{"compound": "reaction Ir(C2H4)2(Cp)* + H* → Ir(C2H4)2* + CpH* on Si-terminated IrSi(011) (axes b < a < c)", "method": "r2SCAN+rVV10//rev-vdW-DF2", "remark": "this method puts whole depositions too far uphill", "reaction energy with each species adsorbed separately [eV]": -1.77}
{"compound": "otherwise clean Ge(001)-2×1 under −3.0% in-plane strain", "system": "reaction SiH2* → SiH* + H* (decomposition of an adsorbed fragment; the group's H moves to a surface Ge atom that is bonded to its site) bridging neighbouring atoms of two dimers in one row (Ge and Ge), 2.41 nm² surface cell", "method": "RPBE//r2SCAN+rVV10", "remark": "r2SCAN+rVV10 missed its lab check on barriers; a state with two lone dangling bonds may have a lower, spin-polarized form", "Ea [eV]": 1.16, "reverse activation barrier Ea(rev) [eV]": 0.58}
{"compound": "amorphous LaAlO3", "system": "reaction Al-O + H2S → Al-SH + H-O of one molecule with one Al-O bond, at one 1.72 Å bond picked as typical, with the attacked Al bonded to 4 O, and the leaving O to 1 Al and 2 La at angles of 127° and 127° to the bond, in the product", "method": "r2SCAN+rVV10", "remark": "a learned potential made the glass; other bonds change too; the molecule falls apart with no barrier; the attacked bond doesn't fully break", "distance between the attacked Al and the leaving O [Å]": 1.87, "separation between the Al under attack and the incoming molecule's S [Å]": 2.40, "r(S_mol···H_transferred) [Å]": 2.48, "internuclear distance r from the migrating H to the leaving-group O [Å]": 0.97}
{"compound": "AlAs", "space_group": "F-43m", "system": "in shear on (110) along [1-10], other stresses relaxed", "method": "DFT (PBEsol)", "true (Cauchy) shear stress when sheared by 1.4% [GPa]": 0.38, "true (Cauchy) shear stress when sheared by 3.5% [GPa]": 0.93, "true (Cauchy) shear stress when sheared by 7% [GPa]": 1.82, "true (Cauchy) shear stress when sheared by 10.5% [GPa]": 2.64, "true (Cauchy) shear stress when sheared by 14% [GPa]": 3.37, "true (Cauchy) shear stress when sheared by 17.5% [GPa]": 3.99}
{"compound": "aqueous-phase H2SO5 oxidation of the Si-Si bond in Si(OH)F-Si on a silicon (100) surface modeled by an edge of a ten-atom silicon cage with H termination", "system": "stepwise oxidation by 1 molar preassociated etchant with 3 added explicit waters", "method": "LC-ωPBE-D3(BJ)/SMD//B3LYP-D4", "remark": "this method missed its lab check; a lower path may exist", "Δ‡G at 25 °C (greatest increase from the reactants or any preceding local minimum) [kJ mol⁻¹]": 83.9, "log10 of the pseudo-first-order Eyring rate constant per bond in s⁻¹ at 25 °C and 1 mol/L preassociated etchant": -1.9}
{"compound": "beta-Ga2O3", "space_group": "C2/m", "system": "Nb on Ga's site, on the Ga site with 6 O neighbours at a mean 2.00 Å, net spin 0 μB at charge +2 and 1 μB at charge +1", "method": "HISS", "remark": "such barriers missed their lab check, and real ones can be far lower", "Eb,n (classical, CC diagram, q = +2 before capture) [eV]": 0.10, "activation barrier for capture of an electron at charge +2, Marcus model [eV]": 0.11}
{"compound": "amorphous In-Ga oxide (In:Ga = 1:2)", "system": "In atom (bonded to 6 O; to 7 O without the defect; 2.38 Å from the defect) at an O vacancy (charge +2; the missing O was bonded to 2 In and 2 Ga; nearest metals Ga at 2.3 Å, In at 2.4 Å, Ga at 2.4 Å, In at 2.4 Å and Ga at 3.3 Å)", "method": "r2SCAN meta-GGA", "remark": "not checked against measurements; a learned potential made the glass; without the cell's charged background, about 0.2 eV higher per unit of positive charge; with the core hole its sign may differ", "In 1s XPS binding energy shift (initial-state approximation) referenced to the mean of all In sites in the defect-free film [eV]": -0.12, "initial-state In 1s core-level binding energy shift relative to the same atom in the defect-free structure [eV]": -0.01}
{"compound": "gaseous WCl5(OH)", "system": "name: pentachloro(hydroxo)tungsten", "method": "G0W0@ωB97X-D3(BJ)//ωB97X-D3(BJ)", "remark": "not checked against measurements", "vertical ionization energy from occupied level 7 (counted from the HOMO, degenerate levels as one) [eV]": 13.9, "vertical ionization energy from occupied level 8 (counted from the HOMO, degenerate levels as one) [eV]": 14.3, "vertical ionization energy from occupied level 9 (counted from the HOMO, degenerate levels as one) [eV]": 15.0, "vertical ionization energy from occupied level 10 (counted from the HOMO, degenerate levels as one) [eV]": 15.1, "vertical ionization energy from occupied level 11 (counted from the HOMO, degenerate levels as one) [eV]": 15.2, "vertical ionization energy from occupied level 12 (counted from the HOMO, degenerate levels as one) [eV]": 15.3}
{"compound": "Ir", "space_group": "Fm-3m", "system": "cleavage through a sheet of Se on Ir sites in the (111) plane, 3.91 Se per nm² or 1 per 4 primitive cells of the plane, neutral cell, cut between atomic planes 2.22 Å apart", "method": "r2SCAN meta-GGA", "remark": "not checked against measurements", "Griffith work of fracture after relaxation (both fracture surfaces together) [J/m²]": 3.21}
{"compound": "zirconium nitride ZrN", "space_group": "Fm-3m, no. 225", "system": "Os in solid solution, chemical potentials bounded by the elemental phases or spontaneous vacancy formation, competing compounds not considered", "method": "PBEsol on r2SCAN geometries", "remark": "not checked against measurements", "equilibrium activation energy for diffusion by the interstitial mechanism, relative to its most stable site (Zr-rich limit) [eV]": 5.68, "equilibrium activation energy for diffusion by the interstitial mechanism, relative to its most stable site (N-rich limit) [eV]": 7.99}
{"compound": "amorphous Ta2O5 with 4.7 OH per nm²", "system": "C atom (in C4H14N2OZr; bonded to 3 H and N; one of 4 alike) of the adsorbed product of the step O-Zr(NMe2)3* + H2O → O-Zr(NMe2)2(OH)* + HNMe2 (earlier: Zr(NMe2)4 binds at O-H and loses NMe2 as HNMe2), coverage 0.79 per nm²", "method": "HSE06 ΔSCF on r2SCAN+rVV10 geometries", "remark": "its lab check passed, but had no case like this; one small patch, and a learned potential made the glass; the surface is metastable, as it has a lower form; one NMe2 had taken a further hydrogen beforehand, which the equation doesn't show; the product may have lower forms", "EB(C 1s) (adsorbate-free surface E_vac = 0, calibrated to one experimental line) [eV]": 290.65}
{"compound": "B1 MgO", "system": "substitutional vanadium on the Mg site, energetically preferred configuration in each charge state", "method": "HSE06 hybrid DFT", "remark": "the supercell may bias an open shell's anisotropy; not checked against measurements", "slope of the defect formation energy versus biaxial strain in the (001) plane (tensile positive) for charge state 0 [meV/%]": -25, "dE_f/dε (uniaxial stress ∥ [110], tensile ε > 0, q = 0) [meV/%]": -12}
{"compound": "amorphous InZnO_x (In/Zn = 1/2)", "system": "O atom (of a hydroxyl; neighbours Zn at 2.07 Å (which has 4 O), Zn at 2.09 Å (4 O), Zn at 2.20 Å (4 O); H at 0.976 Å; 0.98 Å from the defect) at interstitial H (charge -1; as a hydroxyl; nearest metals Zn at 2.5 Å, Zn at 2.6 Å, Zn at 2.6 Å, In at 2.7 Å and In at 2.7 Å)", "method": "r2SCAN meta-GGA", "remark": "such values missed their lab check; a learned potential made the glass; it may ionize in a larger cell; metals trap two of the electrons, and in HSE06 such forms are almost never as stable as charge +1; includes a lasting rearrangement of the glass", "¹⁷O C_Q [MHz]": -5.89, "EFG asymmetry parameter η": 0.26}
{"compound": "single Si vacancy in the near-interface region of Si4O5N2 on (001)-oriented Si", "system": "distance to interface 1: 5.1 Å, within Si, site coordination: 4 Si, Fermi level: Si VBM, reference phase: Si", "method": "HSE06 hybrid DFT", "remark": "one site in one model; not checked against measurements", "defect formation energy in charge state -1 [eV]": 3.66, "defect formation energy in charge state -2 [eV]": 4.91}
{"compound": "HfSiO4", "space_group": "I41/amd", "system": "interstitial Ni", "method": "DD-RSH-CAM", "remark": "a lower state may be missing; less sure for a partly filled d or f shell; this method missed its lab check", "trap level Et − Ev (2−/−) [eV]": 7.83, "trap depth Ec − Et (2−/−) [eV]": 1.07}
{"compound": "ruthenium silicide RuSi", "space_group": "Pm-3m, no. 221", "system": "interstitial I diffusion, in its equilibrium configuration I kicks out a host Si and occupies its site, at the rate-limiting transition state for 3D diffusion, I coordinated by 6 Si and 6 Ru, host Si displaced off-lattice", "method": "r2SCAN meta-GGA", "I Bader charge [e]": -0.08, "iodine atomic volume V from Bader partitioning [Å3]": 16.7}
{"compound": "hafnium silicide HfSi2", "space_group": "Cmcm, no. 63", "system": "C49 structure, axes c < a < b, in tension along [010], other stresses relaxed", "method": "r2SCAN meta-GGA", "elastic strain energy per atom under a tensile strain of 1% [meV/atom]": 0.8, "elastic strain energy per atom under a tensile strain of 2.5% [meV/atom]": 4.9, "elastic strain energy per atom under a tensile strain of 5% [meV/atom]": 18.8, "elastic strain energy per atom under a tensile strain of 7.5% [meV/atom]": 40.5, "elastic strain energy per atom under a tensile strain of 10% [meV/atom]": 68.9, "elastic strain energy per atom under a tensile strain of 12.5% [meV/atom]": 103.0}
{"compound": "Ir-Al compound IrAl", "space_group": "Pm-3m, no. 221", "system": "vacancy-mediated migration of Co, on the Al sublattice, in a pair with one Al vacancy", "method": "PBEsol on r2SCAN geometries", "remark": "not checked against measurements", "Eb(solute–vacancy), with Eb > 0 for attraction [eV]": -0.17}
{"compound": "the reaction Mo(CH3NCH2)(N(CH3)2)3* → Mo(N(CH3)2)3* + CH3NCH2* on Mo/Si-terminated tetragonal MoSi2(110)", "method": "RPBE//rev-vdW-DF2", "remark": "this method puts whole depositions too far uphill", "reaction energy with each species adsorbed separately [eV]": -1.26}
{"compound": "N dangling-bond site backed by two Si with H added, close to the Si3N4/polar-GaN interfaces", "system": "interface 2 between GaN (N face, (000-1)) and amorphous Si3N4, 3.4 Å into the Si3N4", "method": "r2SCAN meta-GGA", "remark": "one site in one model; a lower structure may be missing; not checked against measurements", "binding energy of H relative to an interstitial H 1.8 Å into the amorphous Si3N4, EF at the GaN midgap (positive = bound) [eV]": 0.22, "H binding energy (positive if bound) relative to interstitial H 1.8 Å into amorphous Si3N4, Fermi level at the CBM of GaN [eV]": 0.32}
{"compound": "wurtzite AlN", "system": "Si_Al–Zr_Al, charge +1, spin 1/2, about C1 symmetry, nucleus: Zr with 5 N at 2.03 to 2.73 Å, part of the defect and with the most spin", "method": "r2SCAN on HSE06 geometries", "remark": "hardly checked against measurements for such a metal; much of the isotropic part may be the PAW potential's error; the isotropic part is numerically unsure by about 3 MHz; the orbital term is left out, and may be large; the isotropic part lacks core polarization; in a test radical the isotropic part was over 25% off the all-electron value", "⁹¹Zr isotropic hyperfine coupling constant [MHz]": 63.1}
{"compound": "Zn single atom + V_Te(top) + V_Te(bottom), same column, in free-standing 1H-MoTe2 monolayer", "method": "r2SCAN+rVV10", "remark": "this method missed its lab check; at its deepest site the atom has taken the place of one Mo, which it pushed off", "E_ads at the most favorable site, referenced to the isolated atom, positive for binding [eV]": 1.11, "formation energy at the most stable site, referenced to bulk Zn [eV]": 0.58, "energy at the most stable site relative to an adatom on the pristine sheet [eV]": -0.90}
{"compound": "amorphous InGaO_x (In/Ga = 1/5)", "system": "In atom (bonded to 6 O; 3.76 Å from the defect) at an O vacancy (charge +2; the missing O was bonded to 1 In and 2 Ga; nearest metals Ga at 2.1 Å, In at 2.3 Å, Ga at 3.1 Å, Ga at 3.5 Å and In at 3.6 Å)", "method": "r2SCAN meta-GGA", "remark": "such values missed their lab check, which had only other elements; a learned potential made the glass", "C_Q(¹¹⁵In) [MHz]": 371, "EFG asymmetry parameter η": 0.28}
{"compound": "1T-HfS2", "space_group": "P-3m1, no. 164", "system": "point defect N_i, atoms exchanged with reservoirs of the pure elements", "method": "r2SCAN+rVV10 with HSE06 band edges", "remark": "a lower state may be missing; not checked against measurements", "midgap formation energy [eV]": 1.22, "stable charge state q at midgap EF [e]": -1}
{"compound": "WSe2 (5L, AbA-BcB-AbA-BcB-CaC)", "system": "bottom-up stacking notation, uppercase anions", "method": "rev-vdW-DF2", "remark": "not checked against measurements; sensitive to the choice of valence shells", "areal binding energy per interlayer interface [meV/Å^2]": 22.47}
{"compound": "anatase TiO2:Dy,H (1 Dy replacing Ti, 1 interstitial H, 8-formula-unit cell)", "system": "lowest in energy of the arrangements tried, cell shape and volume relaxed, space group P1, parent anatase cell axes with a ≤ b", "method": "DFT-LDA", "remark": "the same calculation in r2SCAN+rVV10 missed its lab check; the cell is polar, so this may be a frozen ferroelectric's response", "proportion of the ionic dielectric response along c arising from the soft phonon": 0.18}
{"compound": "aqueous Si(OSiH3)2(OH)-OSiH3 + H3PO4 + H3O⁺ reaction (Si–O cleavage, SiO2 cluster model)", "system": "associative route in 1 M pre-associated etchant with 3 extra explicit solvent waters", "method": "PBE0-D3(BJ)/SMD//B3LYP-D4", "remark": "this method missed its lab check", "Δ‡G at 25 °C (greatest increase from the reactants or any preceding local minimum) [kJ mol⁻¹]": 77.1, "log10 of the pseudo-first-order Eyring rate constant per bond in s⁻¹ at 25 °C and 1 mol/L preassociated etchant": -0.7}
{"compound": "reaction Ti(N(CH3)2)(NH3)(Cp)* → Ti(N(CH3)2)(Cp)* + NH3* on N/Ti-terminated TiN(100)", "method": "r2SCAN+rVV10//rev-vdW-DF2", "remark": "this method puts whole depositions too far uphill", "reaction energy with each species adsorbed separately [eV]": -0.37}
{"compound": "transition state of the gas-phase reaction MoCp2 + Si(OH)2(OSiH3)2 → MoH(OSi(OH)(OSiH3)2)Cp2", "system": "singlet path; second reactant: a molecular model of a geminal silanol; surface modeled: silica", "method": "ωB97X-D3(BJ)", "imaginary-mode wavenumber (magnitude) [cm-1]": 1300, "Hirshfeld charge of the first reactant fragment [e]": 0.23}
{"compound": "the reaction SiH3N(CH3)2* → SiH2N(CH3)2* + H* on Ni/Si-terminated NiSi(111) precovered with 0.6 iPr-dad per nm²", "system": "1.54 nm² cell, iPr-dad: 1,4-diisopropyl-1,4-diazabutadiene", "method": "harmonic transition-state theory on r2SCAN+rVV10//rev-vdW-DF2", "remark": "the same calculation in rev-vdW-DF2 missed its lab check on clean surfaces' barriers; may be too fast, as any rise to the separated fragments isn't counted", "log10 of the reactive uptake coefficient at 300 °C, excluding site blocking by the layer": 0.0}
{"compound": "cubic SrTiO3", "space_group": "Pm-3m, no. 221", "system": "point defect Na_Ti", "method": "r2SCAN meta-GGA", "distance between Na and its nearest neighbor O in the +1 charge state [Å]": 2.11, "sodium displacement from the lattice site in the +1 charge state [Å]": 0.24}
{"compound": "zinc-blende ZnS", "space_group": "F-43m, no. 216", "system": "point defect S_Zn, in the q = 0 charge state", "method": "r2SCAN meta-GGA", "remark": "such values missed their lab check, which had only other elements", "defect-induced change in the 2p binding energy of one sulfur atom 0.0 Å from the center of the defect (initial-state model, relative to the perfect crystal) [eV]": 1.41, "initial-state S 2p core-level shift (CLS) in binding energy vs. pristine bulk, mean over 2 atoms 2.2 Å from the defect centre [eV]": 0.85, "defect-induced change in the 2p binding energy of one sulfur atom 2.6 Å from the center of the defect (initial-state model, relative to the perfect crystal) [eV]": -0.19, "defect-induced change in the 2p binding energy of one sulfur atom 3.2 Å from the center of the defect (initial-state model, relative to the perfect crystal) [eV]": -1.03, "Zn 2p binding energy shift from the defect-free crystal in the initial-state approximation, for one atom 3.3 Å from the defect centre (lower value of 2 site types at this distance) [eV]": -0.10, "zinc 2p initial-state chemical shift in binding energy, referenced to the perfect lattice and averaged over the 2 atoms in the higher-valued of 2 distinct sets lying 3.3 Å from the centre of the defect [eV]": 0.07}